We ran r²SCAN on LiLa2SbO6 (P21/c) and found that its modulus of rigidity (G) is 58 GPa and its E-modulus is 145 GPa.

We ran r²SCAN on CO2Sc3 (C2/c, #15) and found that its modulus of rigidity (G) is 138 GPa and its E-modulus is 330 GPa.

We ran r²SCAN on Li7N6YZr2 (P-31m, #162) and found that its modulus of rigidity (G) is 116 GPa and its E-modulus is 268 GPa.

When Cu2HgGeTeSe3 (Cm) is calculated with r2SCAN+rVV10, the modulus of rigidity (G) is 23 GPa and the E-modulus is 62 GPa.